DFT results

Task: estimate the rev-vdW-DF2 result for MoO2Br2 adsorbed on Si-terminated Mo3Si(110).
Answer: smallest bond length between Mo of the adsorbate and Si of the surface 2.38 Å, nearest-neighbour distance from adsorbate Mo to surface Mo 2.69 Å, smallest bond length between Br of the adsorbate and Mo of the surface 2.86 Å, smallest bond length between O of the adsorbate and Si of the surface 1.70 Å, smallest bond length between O of the adsorbate and Mo of the surface 2.20 Å and Mo-Br bond length of the adsorbed species 2.69 Å

Task: estimate the rev-vdW-DF2 result for Mo(PF3)4 adsorbed on Si-terminated Mo5Si3(110) (remark: some starts fell apart, so it may be short-lived).
Answer: smallest bond length between Mo of the adsorbate and Si of the surface 2.50 Å, nearest-neighbour distance from adsorbate Mo to surface Mo 3.25 Å, d_max(Mo-P) within the adsorbate 2.36 Å and d_max(F-P) within the adsorbate 1.60 Å

Q: What does rev-vdW-DF2 give for MoO2Cl bound to the silicon-terminated (10-11) face of hexagonal-phase MoSi2?
A: The smallest bond length between Mo of the adsorbate and Si of the surface is 2.46 Å, the nearest-neighbour distance from adsorbate Mo to surface Mo is 2.79 Å, the smallest bond length between O of the adsorbate and Si of the surface is 1.68 Å, the smallest bond length between O of the adsorbate and Mo of the surface is 2.18 Å, the Mo-Cl bond length of the adsorbed species is 2.28 Å and the d_max(Mo-O) within the adsorbate is 1.98 Å.